{"compound": "Ti4InSiC2", "space_group": "P-6m2", "method": "PET-OMAD-S (machine-learned potential)", "volume [Å³/atom]": 13.6}
{"compound": "C6HBr2N3O6", "space_group": "C2, No. 5", "method": "HLE17", "theoretical band gap [eV]": 2.66}